Au-Sn-Bi compound AuSn$_{2}$Bi [R-3m], (11-20) face, 4.2 Å film | PBEsol | vacuum work function: 4.42 eV
Mg-La-Pd-Al compound MgLaPd$_{2}$Al [P4/nmm], (100) face, 10.7 Å film | HSE06 | vacuum work function: 3.44 eV
niobium chromium nitride (NbCrN) [P4/nmm], (101) face, 5.5 Å film | HISS | vacuum work function: 4.11 eV
Mg-Ta-Ru-Ir compound MgTaRuIr [F-43m], (110) face, 6.6 Å film | LDA | vacuum work function: 4.25 eV
barium copper silicide (BaCuSi) [P2$_{1}$3], (001) face, 6.5 Å film | PBEsol | vacuum work function: 2.95 eV
CrCo2 [Cmcm], (001) surface, 3.9 Å film | PBEsol (remark: doubtful) | vacuum work function: 5.03 eV
WGeAs(100) [C2/m], 12.0 Å film | PBEsol (remark: doubtful) | vacuum work function: 4.87 eV
KRhF6, (11-20) film, about 8 Å thick | PBEsol | vacuum work function: 7.79 eV
Ta-W compound Ta$_{4}$W$_{5}$ [I4/mmm], (101) face, 6.1 Å film | r²SCAN | vacuum work function: 4.06 eV
Ba-La-Au compound BaLaAu$_{4}$, slab cut parallel to the (11-20) plane, about 7 Å thick (on the ordered crystal's own axes) | HSE06 | vacuum work function: 3.34 eV
HfGe [Fm-3m], (001) surface, 10.7 Å film | HSE06 (remark: doubtful) | vacuum work function: 4.40 eV
ordered In$_{0.5}$Al$_{0.5}$Sb(010) [Cm], 11.2 Å film | PBEsol | vacuum work function: 4.36 eV